Computed values

scalar-relativistic LDA predicts that an isolated pair of neutral Ge and Ru atoms (lowest electronic state found, relative to the separate atoms) (remark: not checked against measurements) has an interaction energy (1.3 Å apart) of 33.29 eV, an interaction energy (1.4 Å apart) of 18.64 eV, an interaction energy (1.5 Å apart) of 9.337 eV, an interaction energy (1.6 Å apart) of 3.444 eV, an interaction energy (1.8 Å apart) of -2.744 eV and an interaction energy (2 Å apart) of -4.839 eV.

scalar-relativistic ωB97M-V predicts that an isolated pair of neutral In and Pb atoms (lowest electronic state found, relative to the separate atoms) (remark: not checked against measurements) has an interaction energy (0.4 Å apart) of 8750.2 eV, an interaction energy (0.45 Å apart) of 6131.9 eV, an interaction energy (0.5 Å apart) of 4450.6 eV, an interaction energy (0.6 Å apart) of 2512.2 eV, an interaction energy (0.7 Å apart) of 1460.4 eV and an interaction energy (0.8 Å apart) of 875.2 eV.

r2SCAN+rVV10//rev-vdW-DF2 gives the reaction Ni(CH2CHCH2)(Cp)* → Ni(Cp)* + CH2CHCH2* on Ni/Si-terminated NiSi(111) (remark: the same calculation in rev-vdW-DF2 missed its lab check) an activation barrier from the adsorbed reactant of 0.49 eV and an energy of the transition state relative to the gas-phase reactant of -1.66 eV.

scalar-relativistic PBE0 predicts that an isolated pair of neutral Mn and Re atoms (lowest electronic state found, classical scattering by the repulsive part of the potential, by centre-of-mass energy) (remark: not checked against measurements) has a momentum-transfer cross section (at 100 eV) of 3.86 Å², a momentum-transfer cross section (at 300 eV) of 2.58 Å², a momentum-transfer cross section (at 1000 eV) of 1.53 Å² and a momentum-transfer cross section (at 3000 eV) of 0.848 Å².

DD-r2SCAN gives a vacant Hf site (VHf) in monoclinic hafnium oxide (space group P2_1/c) (total magnetic moment 0 μB for q = -2 and 1 μB for q = -3, metastable configuration at q = -3) (remark: one charge is never the lowest (negative U); a lower electronic state was found; one vibration describes it poorly; such values missed their lab check) a Huang Rhys factor (charge -2, from the geometry of charge -3) of 43, an effective phonon energy (charge -2, along the -2/-3 configuration coordinate) of 70 meV, a Huang Rhys factor (charge -3, from the geometry of charge -2) of 130 and an effective phonon energy (charge -3, along the -2/-3 configuration coordinate) of 33 meV.

PBE0-D3(BJ)//ωB97X-D3(BJ) gives the protonolysis reaction TiCl4(g) + HI(g) → TiCl3I(g) + HCl(g) (remark: the same calculation in ωB97M-V missed its lab check on activation energies) an activation enthalpy at 298 K (from separated reactants, singlet path) of 49.2 kJ/mol.

PBE0-D3(BJ) gives the gas-phase reaction SiMe3(NEt2) → SiMe3 + NEt2 (remark: not checked against measurements) a bond dissociation enthalpy at 298 K of 369.8 kJ/mol and a reaction entropy at 298 K and 1 bar of 189 J/(mol K).

PBE0-D3(BJ) predicts that the gas-phase reaction Ir(iPr-amd)(CO)2 + H2 → IrH(CO)2 + HiPr-amd (iPr-amd: N,N'-diisopropylacetamidinato) (remark: not checked against measurements) has a reaction enthalpy at 298 K of 178.8 kJ/mol and a reaction entropy at 298 K and 1 bar of 78 J/(mol K).

PBEsol ΔSCF on r2SCAN+rVV10 geometries gives a surface O atom (bonded to Ga and In, and to Si of the adsorbate; 0.1 Å below the adsorbate-free surface's top heavy atom) beside intact adsorbed Si2Cl6 on clean amorphous InGaZnO4 (coverage = 0.86/nm2) (remark: its lab check passed, but had no case like this; one small patch, and a learned potential made the glass; at best metastable, as a reacted form is lower) a core-level O 1s binding energy (from the vacuum level of the adsorbate-free surface, calibrated to one measured line) of 537.69 eV and a core-level O 1s binding-energy shift (relative to the substrate's own line) of 1.60 eV.

r2SCAN + a Boltzmann size-effect model predicts that α-ThSi2-type lanthanum disilicide ((001) single crystal, transport along [100], fully diffuse surface scattering (p = 0)) (remark: not checked against measurements; its bulk resistivity comes from a calculation that missed its lab check) has a thin-film resistivity at 295 K (5 nm thick) of 33.8 μΩ cm, a thin-film resistivity at 295 K (10 nm thick) of 28.1 μΩ cm and a thin-film resistivity at 295 K (20 nm thick) of 25.0 μΩ cm.

r2SCAN+rVV10 predicts that Mo_4 on the (101) surface of α-cristobalite SiO2 bearing 4.9 F atoms per nm² (minimum-energy configuration found, non-reacted with the surface) (remark: this method missed its lab check; rests on an intact structure that is metastable against reacting with the surface) has a binding energy per atom against isolated adatoms (positive if bound) of 2.20 eV, an energy to detach one atom as an isolated adatom of 3.82 eV, an energy per atom relative to the bulk metal of 3.58 eV, a binding energy per atom against free atoms (positive if bound) of 2.41 eV and an energy to split into adsorbed clusters of 2 and 2 atoms of 3.71 eV.

RPBE predicts that Mn-doped Σ7 (321)[-111] symmetric tilt grain boundary in fcc Ir (1 solute atom per 0.83 nm²) (remark: the same calculation in r2SCAN missed its lab check) has a segregation energy from a substitutional site in bulk Ir (negative if bound) (most stable site) of -0.02 eV.